Computed values

| Formula | System | Functional | Interatomic distance from O to each of its 3 nearest Al among the neighbours of O and of its original site [angstrom] | O–Al stretching force constant for the 3 nearest Al atoms among the neighbors of O and of its initial site [eV/Å²] | d(O–Al) for the 4th closest Al atom among the neighbours of O and of its initial site [angstrom] | Radial force constant for the 4th shortest O–Al contact (counting Al atoms neighbouring O or its unrelaxed site) [eV/Å²] |
|---|---|---|---|---|---|---|
| B3 AlAs | O_As defect, defect charge +1, O relaxes away from the ideal site | DFT-PBEsol | 1.93 | 3.6 | 3.63 | -0.4 |